Computed values

- BaCaCdGa₂GeO₈ (Pc): DFT-r2SCAN energy of formation -2.27 eV per atom
- ReTe₂ (P1̄): r2SCAN+rVV10 energy of formation -0.11 eV per atom
- Co₂MnN₃ (I4̄m2): DFT-r2SCAN energy of formation -0.11 eV per atom
- Co₃Sn₂Zn (P6̄m2): DFT-r2SCAN energy of formation 0.05 eV per atom
- KLa₃SnTe₃ (P2₁/m), (001) surface plane: r2SCAN+rVV10 ionization potential 1.53 eV
- GeO₆PtSr₂ (R3̄): DFT-HSE06 calculated band gap 1.81 eV
- orthorhombic InLaO₃, (121) surface plane: DFT-r2SCAN (remark: on (121), next to La and O) barrier to splitting gaseous H2 in r2SCAN 0.22 eV, barrier to splitting adsorbed H2 in r2SCAN 0.35 eV, transition-state energy for splitting H2 in r2SCAN 0.22 eV
- Na2In2Te3 (C2/m): DFT-r2SCAN shear modulus 12 GPa, Young's modulus 31 GPa